Computed values

r²SCAN+U predicts that Ca2ZnMnO5 (No. 36) has a ⟨q_Bader⟩(Ca) of 1.57 e, a ⟨q_Bader⟩(Zn) of 1.25 e, a ⟨q_Bader⟩(Mn) of 1.94 e and a ⟨q_Bader⟩(O) of -1.27 e.
r²SCAN predicts that HfNiRu2B (No. 123) has a ⟨q_Bader⟩(Hf) of 1.77 e, a ⟨q_Bader⟩(Ni) of -0.23 e, a ⟨q_Bader⟩(Ru) of -0.62 e and a ⟨q_Bader⟩(B) of -0.30 e.
r²SCAN predicts that Ni15InAl4 (No. 123) has a ⟨q_Bader⟩(Ni) of -0.58 e, a ⟨q_Bader⟩(In) of 0.55 e and a ⟨q_Bader⟩(Al) of 2.03 e.
r²SCAN gives Sc2FeGa8 (No. 123) a ⟨q_Bader⟩(Sc) of 1.41 e, a ⟨q_Bader⟩(Fe) of -0.27 e and a ⟨q_Bader⟩(Ga) of -0.32 e.
r²SCAN gives RbK3Mo2O8 (No. 164) a ⟨q_Bader⟩(Rb) of 0.87 e, a ⟨q_Bader⟩(K) of 0.89 e, a ⟨q_Bader⟩(Mo) of 2.67 e and a ⟨q_Bader⟩(O) of -1.11 e.
r²SCAN predicts that YCo4Si2 (No. 136) has a ⟨q_Bader⟩(Y) of 1.65 e, a ⟨q_Bader⟩(Co) of -0.21 e and a ⟨q_Bader⟩(Si) of -0.41 e.
r²SCAN+rVV10 gives Cs3CaHg2Cl9 (No. 164) a ⟨q_Bader⟩(Cs) of 0.89 e, a ⟨q_Bader⟩(Ca) of 1.58 e, a ⟨q_Bader⟩(Hg) of 0.98 e and a ⟨q_Bader⟩(Cl) of -0.69 e.
r²SCAN gives Cu3SiSe2S2 (No. 5) a ⟨q_Bader⟩(Cu) of 0.53 e, a ⟨q_Bader⟩(Si) of 2.33 e, a ⟨q_Bader⟩(Se) of -0.87 e and a ⟨q_Bader⟩(S) of -1.09 e.
r²SCAN gives YPd5As (No. 123) a ⟨q_Bader⟩(Y) of 1.75 e, a ⟨q_Bader⟩(Pd) of -0.38 e and a ⟨q_Bader⟩(As) of 0.12 e.
r²SCAN gives Rb4CaF6 (R-3c) a ⟨q_Bader⟩(Rb) of 0.89 e, a ⟨q_Bader⟩(Ca) of 1.63 e and a ⟨q_Bader⟩(F) of -0.87 e.
r²SCAN+rVV10 predicts that Ba12Pd5Au (No. 12) has a ⟨q_Bader⟩(Ba) of 0.81 e, a ⟨q_Bader⟩(Pd) of -1.63 e and a ⟨q_Bader⟩(Au) of -1.57 e.
r²SCAN gives Ba3CaZn8 (No. 156) a ⟨q_Bader⟩(Ba) of 1.02 e, a ⟨q_Bader⟩(Ca) of 1.30 e and a ⟨q_Bader⟩(Zn) of -0.54 e.
r²SCAN+U predicts that Ca2FeTeO6 (P-1) has a ⟨q_Bader⟩(Ca) of 1.62 e, a ⟨q_Bader⟩(Fe) of 1.51 e, a ⟨q_Bader⟩(Te) of 3.41 e and a ⟨q_Bader⟩(O) of -1.36 e.
r²SCAN predicts that HfAu4Al3 (No. 166) has a ⟨q_Bader⟩(Hf) of 1.79 e, a ⟨q_Bader⟩(Au) of -1.79 e and a ⟨q_Bader⟩(Al) of 1.79 e.
r²SCAN gives CeAm4N5 (No. 166) a ⟨q_Bader⟩(Ce) of 1.88 e, a ⟨q_Bader⟩(Am) of 1.60 e and a ⟨q_Bader⟩(N) of -1.66 e.
r²SCAN predicts that CdZnF4 (No. 88) has a ⟨q_Bader⟩(Cd) of 1.55 e, a ⟨q_Bader⟩(Zn) of 1.50 e and a ⟨q_Bader⟩(F) of -0.76 e.